Computed values

* rhombohedral ordered Cd0.2Hg0.8Se0.2Te0.8 (R3m), (11-20)-plane biaxial strain: +3%: SevenNet-l3i5 (machine-learned potential) (remark: without LO-TO splitting) highest Γ-point phonon frequency 156 1/cm
* monoclinic ordered ZnGeP1.5Sb0.5 (C2), -3.6% [010] uniaxial strain, lateral dimensions fixed: DFT-PBEsol (remark: without LO-TO splitting) highest Γ-point phonon frequency 383 1/cm
* cubic CoCu4Sn (F-43m): HSEsol (remark: not the ground state; without LO-TO splitting) highest Γ-point phonon frequency 341 1/cm
* orthorhombic SnTe (Cmcm): rVV10 (remark: doubtful: it relaxed to a cell whose proportions differ from the given one's by over 8%; without LO-TO splitting) highest Γ-point phonon frequency 175 1/cm
* monoclinic As3Ga3InN (Pm), (010)-plane biaxial strain: +3%: DFT-PBEsol (remark: without LO-TO splitting) highest Γ-point phonon frequency 498 1/cm
* rhombohedral CaGeTe2 (R-3m): PET-OMat-S (machine-learned potential) (remark: without LO-TO splitting) highest Γ-point phonon frequency 184 1/cm
* trigonal ordered Ba0.5Sr0.5ZnIn (P-3m1): DFT-r2SCAN (remark: without LO-TO splitting) highest Γ-point phonon frequency 147 1/cm
* tetragonal ordered In0.25Ga0.25Al0.5N (P-42m), (110)-plane biaxial strain: +0.8%: DFT-r2SCAN (remark: without LO-TO splitting) highest Γ-point phonon frequency 683 1/cm